{"compound": "3C-SiC", "space_group": "F-43m", "system": "interstitial O, neutral", "method": "hybrid DFT (HSE06)", "remark": "from a small supercell, whose images affect the defect strongly; rough, as an atom is too loosely held to be harmonic", "stretching force constant between O and C (the nearest C) [eV/Å²]": 31.0, "stretching force constant between O and Si (the nearest Si) [eV/Å²]": 30.7, "stretching force constant between O and Si (the 2nd nearest Si) [eV/Å²]": -0.9, "stretching force constant between O and C (the 2nd to 3rd nearest C) [eV/Å²]": 5.4}
{"compound": "gaseous ZrI2", "system": "name: zirconium diiodide", "method": "binary-encounter-Bethe (BEB) theory on Hartree-Fock orbitals with an ωB97M-V threshold", "remark": "not checked against measurements; Hartree-Fock's electronic state may differ from DFT's", "electron-impact ionization rate coefficient (Maxwellian electrons, kT = 2 eV) [m³/s]": 1.2e-15, "electron-impact ionization rate coefficient (Maxwellian electrons, kT = 3 eV) [m³/s]": 7.3e-15, "electron-impact ionization rate coefficient (Maxwellian electrons, kT = 5 eV) [m³/s]": 3.7e-14, "electron-impact ionization rate coefficient (Maxwellian electrons, kT = 10 eV) [m³/s]": 1.5e-13}
{"compound": "native-oxide model for ruthenium consisting of a disordered RuO2 layer on Ru(0001) with 3.8 OH per square nanometre", "system": "reaction O-H* + Hf(NMe2)4 → O-Hf(NMe2)3* + HNMe2 (Hf(NMe2)4 = tetrakis(dimethylamido)hafnium) at a full inhibitor layer of (dimethylamino)trimethylsilane (bound by SiMe3(NMe2) + H* → SiC3H9* + C2H7N; 2.5 per nm²), 1.57 nm² cell, gas at 10 Pa", "method": "transition-state theory on r2SCAN+rVV10", "remark": "not checked against measurements; a surface atom is drawn up, over an unknown barrier; from a constrained structure, not a true saddle; its electronic state is in doubt; one patch of a glass that a learned potential made; the top may be a constrained point on the way into the layer; with estimated vibrations", "Arrhenius activation energy of the reaction from the adsorbed state (250 °C) [eV]": 1.27, "log10 of the prefactor of the reaction from the adsorbed state in s⁻¹ (250 °C)": 10.0, "log10 of the rate constant of the reaction from the adsorbed state in s⁻¹ (250 °C)": -2.2, "log10 of the reverse rate constant in s⁻¹ (250 °C)": -0.6, "log10 of the reaction probability per collision (250 °C)": -15.5}
{"compound": "amorphous InGaZnO4 with a low mass density of 4.75 g cm⁻³", "system": "In atom (neighbours O at 2.04, 2.05, 2.12, 2.22 and 2.30 Å; nearest metal Ga at 2.89 Å; 3.99 Å from the defect) at an O vacancy holding one H (charge 0; as H on metal; the missing O was bonded to 2 In and 1 Ga; nearest metals Ga at 1.8 Å, In at 2.0 Å, In at 3.0 Å, Zn at 3.1 Å and In at 3.8 Å)", "method": "LAK on r2SCAN geometries", "remark": "not checked against measurements; a learned potential made the glass; the isotropic part lacks core polarization; this form is never the stable one in HSE06", "isotropic ¹¹⁵In hyperfine coupling [MHz]": -30.2, "principal ¹¹⁵In hyperfine value (smallest in size) [MHz]": -28.3, "principal ¹¹⁵In hyperfine value (middle in size) [MHz]": -30.4, "principal ¹¹⁵In hyperfine value (largest in size) [MHz]": -31.8}
{"compound": "dissociative attachment process e + CHF2CF2CH2F → F⁻ + CHF2CFCH2F in the gas phase", "system": "parent molecule: 1,1,2,2,3-pentafluoropropane", "method": "r2SCAN-D4//ωB97X-D3(BJ)", "remark": "not checked against measurements", "thermochemical threshold energy at 0 K [eV]": 1.57}
{"compound": "6-cation-layer brookite TiO2(100) slab in vacuum", "system": "indexed on a 9.2 × 5.4 × 5.1 Å cell, with 1 × (O replaced by 2 Cl) on each face per 28 Å² cell", "method": "HSE06 on r2SCAN+rVV10 geometries", "remark": "not checked against measurements; these methods wrongly put other TiO2 phases below rutile", "energy relative to the bulk rutile (P42/mnm) phase and free HCl and H2O at 0 K [meV per cation]": 163.8, "energy of the crystal that it was cut from relative to the bulk rutile (P42/mnm) phase [meV per cation]": -41.7}
{"compound": "3C-SiC crystal (F-43m) with 1.5×10²¹ bismuth atoms per cubic centimeter incorporated on 3.12% of its silicon sites", "system": "periodic array of neutral dopants, at the undoped r2SCAN lattice, no spin-orbit coupling", "method": "DFT (r2SCAN)", "remark": "the same calculation in HSE06 missed its lab check", "theoretical change in the band gap (undoped host with as many electrons in jellium) [eV]": -0.013, "optical effective mass (undoped host with as many electrons in jellium) [m_e]": 0.371, "unscreened plasma energy (undoped host with as many electrons in jellium) [eV]": 2.37}
{"compound": "HBr-dosed m-HfO2(-111), initially clean, at an uptake of 10.7 HBr nm⁻²", "system": "1.31 nm² cell", "method": "HSE06//r2SCAN+rVV10", "remark": "a rebuilt layer, which a real surface needn't reach", "highest occupied level of the slab's upper half (relative to vacuum) [eV]": -7.91, "lowest unoccupied level of the slab's upper half (relative to vacuum) [eV]": -3.42}